DFT results

free-standing HfO2 slab (parent phase: tetragonal P42/nmc, orientation: (001), cation layers: 6), H2O adsorbed on both surfaces at 1 per 25 Å² each, indexed to lattice parameters 3.6, 3.6 and 5.2 Å by one-shot HSE06 on r2SCAN+rVV10 orbitals and geometries (remark: the same calculation in r2SCAN+rVV10 missed its lab check; the film left that phase as it relaxed, and what it became depends on the search) → energy change from the bare film (per H2O taken up, negative if favorable) -1.950 eV
free-standing Hf0.5Zr0.5O2 slab (parent phase: tetragonal P42/nmc, orientation: (110), cation layers: 4), 2 O replaced (2 F for each) per 26 Å² surface cell per side, layer-by-layer Hf/Zr ordering, indices of the 3.6 × 3.6 × 5.2 Å bulk cell by one-shot HSE06 on r2SCAN+rVV10 orbitals and geometries (remark: not checked against measurements; the film left that phase as it relaxed, and what it became depends on the search; the bare film was held to its symmetry) → energy change from the bare film (per O replaced by 2 F, taking up HF and giving off H2O, negative if favorable) -2.978 eV
isolated slab with 8 metal-atom layers built from bulk ferroelectric Pca21 ZrO2 in the (101) orientation, ε_biaxial = -3%, 1 OH⁻(ads) on P+ and 1 H⁺(ads) on P− per cell of area 35 Å², polar axis ∥ [001] by HSE06 on r2SCAN+rVV10 geometries (remark: not checked against measurements; rough, as the bare film leaves this phase) → energy change from the bare film (per pair of charges put on the faces, taking up H2O, negative if favorable) -2.274 eV